Simulation summary

Calculations on the (10-10) surface of hexagonal BaRh2In intermetallic (space group #194) (thickness t = 8.0 Å) with HSE06 (remark: doubtful: it includes the strain energy of another functional's geometry) yield a surface energy of 1.14 J/m².